Calculated properties

SrPbO2 (space group Pmc2_1, #26); SevenNet-l3i5 (machine-learned potential) (remark: doubtful: it includes the strain energy of another functional's geometry); energy of mixing ΔE_mix (reference states: PbO and SrO, both in space group Pbcm) 20.57 meV atom⁻¹